At the HSE06 ΔSCF on r²SCAN+rVV10 geometries level, a Cl atom (in Cl3Ti; bonded to Ti) of the adsorbed product of the step N-H* + TiCl4 → N-TiCl3* + HCl on AlN(10-10) with one NH<sub>2</sub> adsorbed at each top-layer Al site and one H at each top-layer N site (coverage 1.08 per nm²) (remark: its lab check passed, but had no case like this; the product may have lower forms) shows a Cl 2p3/2 binding energy (referenced to the vacuum level of the adsorbate-free surface, calibrated to one measured line) of 201.34 eV. According to HSE06 ΔSCF on r²SCAN+rVV10 geometries, a Cl atom (bonded to Al, and to Hf of the surface) of intact adsorbed AlMeCl2 on a-HfO<sub>2</sub> (6.7 OH/nm²) (coverage 0.84 per nm²) (remark: its lab check passed, but had no case like this; one small patch, and a learned potential made the glass; partly dissociated, with a bond stretched by over 18%) has a Cl 2p3/2 binding energy (referenced to the vacuum level of the adsorbate-free surface, calibrated to one measured line) of 202.51 eV. According to PBEsol ΔSCF on r²SCAN+rVV10 geometries, a Cl atom (in Cl3Ti; bonded to Ti, and to La of the surface; accepting 2 H bonds from O; one of 2 alike) of the adsorbed product of the step O-H* + TiCl4 → O-TiCl3* + HCl on hydroxylated hexagonal La2O3(0001), with 10.0 OH per nm² (coverage 0.83 per nm²) (remark: its lab check passed, but had no case like this; one of several forms of this termination; the surface is metastable, as it has a lower form; the product may have lower forms; a little less sure, as it converged slowly) has a Cl 2p3/2 binding energy (referenced to the vacuum level of the adsorbate-free surface, calibrated to one measured line) of 202.03 eV. At the PBEsol ΔSCF on r²SCAN+rVV10 geometries level, a Cl atom (in ClMoO2; bonded to Mo) of the adsorbed product of the step MoO2Cl2 → MoO2Cl* + Cl* on O-covered Mo(110) (0.50 ML, threefold sites, 2×1) (coverage 0.89 per nm²) (remark: its lab check passed, but had no case like this; the product may have lower forms) shows a BE(Cl 2p3/2) relative to the Fermi edge with single-line experimental calibration of 198.19 eV. According to r²SCAN ΔSCF on r²SCAN+rVV10 geometries, a Cl atom (in Cl4Ta; bonded to Ta, and to In of the surface; Cl-Ta 2.55 Å, Cl-surface In 2.51 Å) of reacted TaCl5 (split into Cl4Ta (on In and O) and Cl (on In)) on C-type (bixbyite) In<sub>2</sub>O<sub>3</sub>(111) without adsorbates (coverage 0.56 per nm²) (remark: its lab check passed, but had no case like this; other products may be lower) has a Cl 2p3/2 binding energy (referenced to the vacuum level of the adsorbate-free surface, calibrated to one measured line) of 204.09 eV. According to r²SCAN ΔSCF on r²SCAN+rVV10 geometries, a Cl atom (bonded to Cl) of intact adsorbed Cl2 on clean (110)-oriented GaAs surface (coverage 0.74 per nm²) (remark: its lab check passed, but had no case like this; at best metastable, as a reacted form is lower; less sure, as electrons probably drifted into a level that the hole pulls down) has a Cl 2p3/2 binding energy (referenced to the vacuum level of the adsorbate-free surface, calibrated to one measured line) of 201.54 eV. At the RPBE ΔSCF on r²SCAN+rVV10 geometries level, a Cl atom (bonded to Ti of the surface; one of 2 alike) of reacted SOCl2 (split into OS (on Ti) and 2 × Cl (on Ti)) on clean (100)-oriented TiN surface (coverage 0.86 per nm²) (remark: its lab check passed, but had no case like this; other products may be lower) shows a BE(Cl 2p3/2) relative to the Fermi edge with single-line experimental calibration of 197.82 eV. According to PBEsol ΔSCF on r²SCAN+rVV10 geometries, a Cl atom (in Cl2Ti; bonded to Ti, and to Zn of the surface) of the adsorbed product of the step TiCl3* → TiCl2* + Cl* (earlier: TiCl4 dissociates at its bond to Cl) on bare w-ZnO(10-10) (coverage 0.75 per nm²) (remark: its lab check passed, but had no case like this; the product may have lower forms) has a Cl 2p3/2 binding energy (referenced to the vacuum level of the adsorbate-free surface, calibrated to one measured line) of 203.81 eV. According to r²SCAN ΔSCF on r²SCAN+rVV10 geometries, a Cl atom (bonded to Ti of the surface) of reacted SiMe3Cl (split into C3H9Si (on O) and Cl (on Ti)) on bare rutile TiO2(110) (coverage 0.87 per nm²) (remark: its lab check passed, but had no case like this; other products may be lower) has a Cl 2p3/2 binding energy (referenced to the vacuum level of the adsorbate-free surface, calibrated to one measured line) of 203.90 eV. At the r²SCAN ΔSCF on r²SCAN+rVV10 geometries level, a Cl atom (bonded to Sn, and to Ir of the surface; one of 2 alike) of intact adsorbed SnCl4 on Ir(111)-(2×2) with 0.25 ML of O in fcc sites (coverage 0.98 per nm²) (remark: its lab check passed, but had no case like this; at best metastable, as a reacted form is lower) shows a BE(Cl 2p3/2) relative to the Fermi edge with single-line experimental calibration of 197.65 eV. At the PBEsol ΔSCF on r²SCAN+rVV10 geometries level, a Cl atom (in ClMoO2; bonded to Mo) of reacted MoO2Cl2 (split into ClMoO2 (on O and Y) and Cl (on Y)) on fluorinated bixbyite-type Y<sub>2</sub>O<sub>3</sub>(111) with 3.1 F atoms/nm² in bridge sites (coverage 0.52 per nm²) (remark: its lab check passed, but had no case like this; other products may be lower) shows a Cl 2p3/2 binding energy (referenced to the vacuum level of the adsorbate-free surface, calibrated to one measured line) of 204.81 eV. According to PBEsol ΔSCF on r²SCAN+rVV10 geometries, a Cl atom (bonded to In of the surface) of reacted SiH2Cl2 (split into ClH2Si (on P) and Cl (on In)) on bare InP(110) (coverage 0.68 per nm²) (remark: its lab check passed, but had no case like this; other products may be lower) has a Cl 2p3/2 binding energy (referenced to the vacuum level of the adsorbate-free surface, calibrated to one measured line) of 202.62 eV. At the r²SCAN ΔSCF on r²SCAN+rVV10 geometries level, a Cl atom (in Cl5W; bonded to W, and to Al of the surface; Cl-W 2.53 Å, Cl-surface Al 2.29 Å) of reacted WCl6 (split into Cl5OW (with O from the slab, on Al) and Cl (on Al)) on pristine (0001) facet of α-phase Al<sub>2</sub>O<sub>3</sub> (coverage 0.73 per nm²) (remark: its lab check passed, but had no case like this; other products may be lower) shows a Cl 2p3/2 binding energy (referenced to the vacuum level of the adsorbate-free surface, calibrated to one measured line) of 204.81 eV. According to r²SCAN ΔSCF on r²SCAN+rVV10 geometries, a Cl atom (in Cl3Si; bonded to Si) of the adsorbed product of the step SiCl4 → SiCl3* + Cl* on clean Ru(0001) surface (coverage 0.99 per nm²) (remark: its lab check passed, but had no case like this; the product may have lower forms) has a BE(Cl 2p3/2) relative to the Fermi edge with single-line experimental calibration of 199.16 eV. According to PBEsol ΔSCF on r²SCAN+rVV10 geometries, a Cl atom (in Cl3Si; bonded to Si; one of 2 alike) of reacted SiCl4 (split into Cl3Si (on S and Zn) and Cl (on Zn)) on bare zinc-blende ZnS(110) (coverage 0.82 per nm²) (remark: its lab check passed, but had no case like this; other products may be lower) has a Cl 2p3/2 binding energy (referenced to the vacuum level of the adsorbate-free surface, calibrated to one measured line) of 205.06 eV. According to r²SCAN ΔSCF on r²SCAN+rVV10 geometries, a Cl atom (in BCl2; bonded to B; one of 2 alike) of reacted BCl3 (split into BCl2 (on O) and CH3Cl (with CH3 from the slab, with no bond to the surface)) on (101) surface of α-cristobalite SiO<sub>2</sub> with OCH<sub>3</sub> at a coverage of 4.9 nm⁻² (coverage 0.61 per nm²) (remark: its lab check passed, but had no case like this; other products may be lower) has a Cl 2p3/2 binding energy (referenced to the vacuum level of the adsorbate-free surface, calibrated to one measured line) of 204.79 eV. At the r²SCAN ΔSCF on r²SCAN+rVV10 geometries level, a Cl atom (bonded to Ta of the surface; one of 2 alike) of reacted SOCl2 (split into OS (on Ta) and 2 × Cl (on Ta)) on adsorbate-free cubic-phase TaN(100) with structural distortion (coverage 0.65 per nm²) (remark: its lab check passed, but had no case like this; the thin slab distorts; the surface is metastable, as it has a lower form; the slab is probably too thin, so it may be 0.4 eV off; other products may be lower) shows a BE(Cl 2p3/2) relative to the Fermi edge with single-line experimental calibration of 198.29 eV. According to HSE06 ΔSCF on r²SCAN+rVV10 geometries, a Cl atom (bonded to Ge of the surface) of reacted BCl3 (split into BCl2HO (with OH from the slab, with no bond to the surface) and Cl (on Ge)) on Ge(100)-(2×1), with one OH and one H on each dimer, and every OH on the same side of the row (coverage 0.78 per nm²) (remark: its lab check passed, but had no case like this; other products may be lower) has a Cl 2p3/2 binding energy (referenced to the vacuum level of the adsorbate-free surface, calibrated to one measured line) of 203.29 eV. According to HSE06 ΔSCF on r²SCAN+rVV10 geometries, a Cl atom (bonded to Al; accepting an H bond from N) of intact adsorbed AlMe2Cl on F- and NH-terminated amorphous Si<sub>3</sub>N<sub>4</sub> (4.3 and 4.3 per nm², respectively) (coverage 0.86 per nm²) (remark: its lab check passed, but had no case like this; one small patch, and a learned potential made the glass; the surface is metastable, as it has a lower form) has a Cl 2p3/2 binding energy (referenced to the vacuum level of the adsorbate-free surface, calibrated to one measured line) of 203.25 eV. According to r²SCAN ΔSCF on r²SCAN+rVV10 geometries, a surface Cl atom (bonded to C of the adsorbate; 2.0 Å above the adsorbate-free surface's top heavy atom) beside reacted C2H2 (turned into C2H2Cl (with Cl from the slab, on Si)) on Si(100)-(2×1):Cl with Cl–Si–Si–Cl dimers (coverage 0.85 per nm²) (remark: other products may be lower) has a Cl 2p3/2 binding energy (referenced to the vacuum level of the adsorbate-free surface, calibrated to one measured line) of 205.18 eV. According to PBEsol ΔSCF on r²SCAN+rVV10 geometries, a Cl atom (bonded to 3 Rh of the surface; one of 2 alike) of the adsorbed product of the step SiH2Cl* → SiH2* + Cl* (earlier: SiH2Cl2 dissociates at its bond to Cl) on clean Rh(111) surface (coverage 1.01 per nm²) (remark: its lab check passed, but had no case like this; the product may have lower forms) has a BE(Cl 2p3/2) relative to the Fermi edge with single-line experimental calibration of 198.65 eV. According to HSE06 ΔSCF on r²SCAN+rVV10 geometries, a Cl atom (bonded to Si, and to Zr of the surface; Cl-Si 2.20 Å, Cl-surface Zr 2.71 Å) of intact adsorbed SiHCl3 on clean monoclinic ZrO<sub>2</sub>(-111) surface (coverage 0.75 per nm²) (remark: its lab check passed, but had no case like this; at best metastable, as a reacted form is lower) has a Cl 2p3/2 binding energy (referenced to the vacuum level of the adsorbate-free surface, calibrated to one measured line) of 204.54 eV. According to PBEsol ΔSCF on HSE06 geometries, an added Cl atom (bonded to 1 Si at 2.03 Å; 2.4 Å into the amorphous SiO2 from the interface) at a Si dangling bond (backed by two O and one Si) with added Cl (charge 0; 1.8 Å into the amorphous SiO2 from the interface) in a stack of SiO<sub>2</sub>/Si(110) (remark: atoms' shifts narrowly missed their lab check; one small model of the interface) has a Cl 2p3/2 BE (vs. Si VBM, calibrated to one measured peak) of 199.16 eV. According to r²SCAN ΔSCF on r²SCAN+rVV10 geometries, a Cl atom (bonded to Zr; one of 2 alike) of intact adsorbed ZrCl4 on bare Si0.5Ge0.5(100), with buckled dimers (p(2×2)) (coverage 0.82 per nm²) (remark: its lab check passed, but had no case like this; one random arrangement of the alloy) has a Cl 2p3/2 binding energy (referenced to the vacuum level of the adsorbate-free surface, calibrated to one measured line) of 203.44 eV.